Within LDA on PBEsol geometries, randomly distributed C interstitials in cobalt disilicide in #225 (2.9 per 100 host sites, initial site from a DFT search) (remark: the interstitials may not be on their most stable site) is found to have a change in energy per interstitial if begun instead on the site that a learned potential chose of 0.09 eV and an energy change per interstitial when started instead near Co sites, with those Co atoms pushed between the sites of -0.14 eV.